Calculated properties

Formula & Symmetry & Functional & Remark & ΔHf [eV per atom] & experimental value \\
\hline
ordered CuTlSi0.5Ge0.5Se4 & C2 & GGA-PBEsol & - & -0.25 & - \\
IrB2 & Pmmn & optPBE-vdW & - & -0.06 & - \\
MnHg3Se4 & P-43m & HSE06 & doubtful: it includes the strain energy of another functional's geometry & -0.48 & - \\
YGa3 & I4/mmm & HSE06 & doubtful: it includes the strain energy of another functional's geometry & -0.52 & - \\
Nb4Zn & Fmmm & MACE-MPA-0 (machine-learned potential) & - & -0.03 & - \\
Co5Cu7 & Cmmm & BEEF-vdW & doubtful: it includes the strain energy of another functional's geometry & 0.16 & - \\
ordered BeAg2Si0.5Ge0.5Te4 & Amm2 & LDA & doubtful: it includes the strain energy of another functional's geometry & -0.03 & - \\
ordered PbSe0.4S0.4Te0.2 & Immm & LDA & doubtful: it includes the strain energy of another functional's geometry & -0.54 & - \\
Fe5Al2C3 & R-3m & r²SCAN & - & 0.16 & - \\
RuSi & Fm-3m & HSE06 & doubtful: it includes the strain energy of another functional's geometry & -0.06 & RuSi (phase not stated): formation enthalpy -67 kJ/mol, or -0.347 eV/atom (298 K) \\
ordered Mg0.125Cd0.5Zn0.375S & P3m1 & LDA & doubtful: it includes the strain energy of another functional's geometry & -0.84 & - \\
KNa2Cl3 & P-3m1 & RPA@r2SCAN & doubtful: it includes the strain energy of another functional's geometry & -2.17 & - \\
ordered CdS0.25Te0.75 & P3m1 & r²SCAN & - & -0.58 & - \\
HfW3Se5Te3 & P3m1 & PET-OMat-S (machine-learned potential) & doubtful: it includes the strain energy of another functional's geometry & -0.31 & - \\
Y4AuZn & P4/mmm & GGA-PBEsol & - & -0.38 & - \\
La2PdAs2 & P63/mmc & HSE06 & doubtful: it includes the strain energy of another functional's geometry & -1.65 & - \\
In2GaSe2S & P3m1 & r2SCAN+D3(BJ) & - & -0.68 & - \\
Ga2Sb2NP3 & P3m1 & WC & doubtful: it includes the strain energy of another functional's geometry & 0.11 & - \\
Ta3CrW2C3 & P3m1 & GGA-PBEsol & - & -0.37 & - \\
ordered ZrS0.5Se1.25Te0.25 & P3m1 & HSE06+D3(BJ) & doubtful: it includes the strain energy of another functional's geometry & -1.54 & - \\
C4S6 & P2_1/c & r2SCAN+D3(BJ) & doubtful: it includes the strain energy of another functional's geometry & 0.22 & - \\
HfIrSi & Pnma & optB88-vdW & doubtful: it includes the strain energy of another functional's geometry & -1.03 & - \\
HfW2O8 & P-3m1 & vdW-DF2 & - & -2.90 & - \\
V2Mn3Au & P6_3/mmc & GGA-PBEsol & - & 0.04 & - \\